Simulation summary

IrPtB (space group Fdd2) / HSE06, intrinsic part, bands filled at 300 K / σ_SH (HSE06) 453 ħ/e S/cm / unconventional spin Hall conductivity (HSE06, spin polarisation along the spin flow) 433 ħ/e S/cm
SbTe5 (space group P2/m) / HSE06, intrinsic part, bands filled at 300 K / σ_SH (HSE06) 303 ħ/e S/cm / unconventional spin Hall conductivity (HSE06, spin polarisation along the spin flow) 186 ħ/e S/cm
Zr2SiAs3 (space group P-4m2) / HSE06, intrinsic part, bands filled at 300 K / σ_SH (HSE06) -176 ħ/e S/cm / unconventional spin Hall conductivity (HSE06, spin polarisation along the spin flow) 3 ħ/e S/cm
B2 PdMg / HSE06, intrinsic part, bands filled at 300 K / σ_SH (HSE06) 2 ħ/e S/cm / unconventional spin Hall conductivity (HSE06, spin polarisation along the spin flow) 0 ħ/e S/cm
Cu3Ca2 (space group Cmce) / HSE06, intrinsic part, bands filled at 300 K / σ_SH (HSE06) 104 ħ/e S/cm / unconventional spin Hall conductivity (HSE06, spin polarisation along the spin flow) 78 ħ/e S/cm
AlBeTa4 (space group P4/mcc) / HSE06, intrinsic part, bands filled at 300 K / σ_SH (HSE06) -377 ħ/e S/cm / unconventional spin Hall conductivity (HSE06, spin polarisation along the spin flow) 165 ħ/e S/cm
Zr3Hf2N4 (space group C2/m) / HSE06, intrinsic part, bands filled at 300 K / σ_SH (HSE06) -366 ħ/e S/cm / unconventional spin Hall conductivity (HSE06, spin polarisation along the spin flow) 191 ħ/e S/cm
Zr2Hf2O (space group P4/mmm) / HSE06, intrinsic part, bands filled at 300 K / σ_SH (HSE06) -127 ħ/e S/cm / unconventional spin Hall conductivity (HSE06, spin polarisation along the spin flow) 25 ħ/e S/cm
β-PbO2 (space group P42/mnm) / HSE06, intrinsic part, bands filled at 300 K / σ_SH (HSE06) 6 ħ/e S/cm / unconventional spin Hall conductivity (HSE06, spin polarisation along the spin flow) 0 ħ/e S/cm
In4GeSb2Te (space group I-42m) / HSE06, intrinsic part, bands filled at 300 K / σ_SH (HSE06) -4 ħ/e S/cm / unconventional spin Hall conductivity (HSE06, spin polarisation along the spin flow) 0 ħ/e S/cm
BiPtSe (space group P213) / HSE06, intrinsic part, bands filled at 300 K / σ_SH (HSE06) 312 ħ/e S/cm / unconventional spin Hall conductivity (HSE06, spin polarisation along the spin flow) 73 ħ/e S/cm
Pd3SrO4 (space group Pm-3n) / HSE06, intrinsic part, bands filled at 300 K / σ_SH (HSE06) 4 ħ/e S/cm / unconventional spin Hall conductivity (HSE06, spin polarisation along the spin flow) 0 ħ/e S/cm
1T-SiTe2 (space group P-3m1) / HSE06, intrinsic part, bands filled at 300 K / σ_SH (HSE06) 95 ħ/e S/cm / unconventional spin Hall conductivity (HSE06, spin polarisation along the spin flow) 57 ħ/e S/cm
ZrHf3O (space group C2/c) / HSE06, intrinsic part, bands filled at 300 K / σ_SH (HSE06) -120 ħ/e S/cm / unconventional spin Hall conductivity (HSE06, spin polarisation along the spin flow) 124 ħ/e S/cm
Bi3Se4 (space group R-3m) / HSE06, intrinsic part, bands filled at 300 K / σ_SH (HSE06) 193 ħ/e S/cm / unconventional spin Hall conductivity (HSE06, spin polarisation along the spin flow) 102 ħ/e S/cm
TiAs (space group P63/mmc) / HSE06, intrinsic part, bands filled at 300 K / σ_SH (HSE06) -394 ħ/e S/cm